HfAuF6 [Fm-3m]
functional: PBEsol
formation energy per atom: -2.49 eV atom⁻¹

TaW2S2Se4 [#156]
functional: LDA
remark: doubtful: it includes the strain energy of another functional's geometry
formation energy per atom: -0.83 eV atom⁻¹